Calculated properties

[r2SCAN+rVV10 with HSE06 band edges] ordered GeSe₀.₂₅S₀.₇₅ (No. 2), Ni at the Ge position, chemically ordered alloy, 2i site, 3 S neighbors, mean bond length 2.44 Å (remark: less sure for a partly filled d or f shell; this method missed its lab check): transition level above valence band (0/-1) = 0.57 eV, transition level below conduction band (0/-1) = 1.05 eV, transition level above valence band (-1/-2) = 1.25 eV, transition level below conduction band (-1/-2) = 0.37 eV
[transition-state theory on PBEsol] a single Fe adatom at a B step (with a triangular microfacet) of Pd(111) (remark: the same calculation in r2SCAN+rVV10 missed its lab check on barriers; the adatom is metastable, as it's lower once it enters or rearranges the surface): rate per path of hopping on the terrace (25 °C) = 9.6e+09 s⁻¹, rate per path of hopping on the terrace (100 °C) = 3.1e+10 s⁻¹, rate per path of hopping on the terrace (250 °C) = 1.2e+11 s⁻¹
[r2SCAN on HSE06 geometries] HfO₄Si (No. 141), defect pair of P at the Si position and P at the Si position, charge -1, spin 1/2, about C1 symmetry, nucleus: O with 1 P at 1.58 Å and 2 Hf at 2.17 to 2.35 Å, 3.15 Å from the atom with the most spin (remark: this charge is never the stable one): quadrupole coupling eQVzz/h of ¹⁷O = -5.45 MHz, net spin on the atom (in its Voronoi cell) = 0.019 electrons
[PBEsol on r2SCAN geometries] V atom dissolved interstitially in amorphous Ru₅₀Zr₅₀, inserted into the largest voids, then relaxed, average over sites (remark: not checked against measurements; a learned potential made the glass; some hops end in hardly any well): solution energy at the easiest hop's saddle (against bulk V) = 1.41 eV
[r2SCAN-D4/SMD//B3LYP-D4] aqueous cleavage of the Si-H bond of Si(OSiH3)(SiH3)2-H (a cluster model of silicon's native oxide) by HF with H3O⁺, with 3 extra water molecules treated explicitly, 1 mol L⁻¹ preassembled etchant, via an associative pathway (remark: this method missed its lab check; the change with temperature is unreliable): log10 of the Eyring rate per bond in s⁻¹ (80 °C, 1 mol/L of preassociated etchant) = 0.8
[PW6B95-D3(BJ)//ωB97X-D3(BJ)] reaction Sn(CH₃)₄(g) + SiH₃N(CH₃)₂(g) → Sn(N(CH₃)₂)(CH₃)₃(g) + SiH₃CH₃(g) (ligand exchange) (remark: not checked against measurements): reaction enthalpy at 298 K = 31.2 kJ/mol
[r2SCAN ΔSCF on r2SCAN+rVV10 geometries] hydroxylated m-HfO₂(1̄11) with 2.3 terminal OH, 2.3 bridging OH and 2.3 H₂O per nm², F atom (in C4F5; bonded to C; F-C 1.36 Å; one of 3 alike) of reacted hexafluorobutadiene (split into F (on Hf) and C4F5 (on O)), coverage 0.76 × 10¹⁴ cm⁻² (remark: not checked against measurements; other products may be lower): core-level F 1s binding-energy shift (relative to F bonded to C in gaseous C4F6, a weighted mean over 6 such atoms) = -2.36 eV, initial-state part of the F 1s shift (relative to F bonded to C in gaseous C4F6, a weighted mean over 6 such atoms) = -1.20 eV, final-state (screening) part of the F 1s shift (relative to F bonded to C in gaseous C4F6, a weighted mean over 6 such atoms) = -1.16 eV
[r2SCAN+rVV10] GaN(101̄0) with each topmost Ga capped by one NH₂ and each topmost N by one H, etch step *Ga + *NH2 + HI(g) → *Ga-I + NH3(g) (HI turning NH2 into NH3), simulation box with 0.99 nm² in-plane area (remark: not checked against measurements): reaction energy (from the separated reactants to the separated products) = -1.01 eV, reaction energy (from the separated reactants to the separated products, at the best site found) = -1.12 eV